r2SCAN run on melt-quenched amorphous InGaZnO4 (quench rate 270 K/ps), interstitial H (charge 0; with a neutral H atom or a hole on O) (remark: not checked against measurements; a learned potential made the glass; such forms are almost never the stable ones; some sites aren't minima in HSE06; most sites ionize in HSE06) finished: average overall EPR linewidth (standard deviation) from In, Ga and H hyperfine interactions for 8 sites = 19.4 mT, σ of the entire EPR pattern (In, Ga and H hfs), min of 8 sites = 9.9 mT, rms width of the whole ESR spectrum from In, Ga and H hyperfine splittings (largest of 8 sites) = 30.9 mT, 1σ scatter over 8 sites in the square root of the second central moment of the full ESR spectrum from In, Ga and H hyperfine splittings = 6.9 mT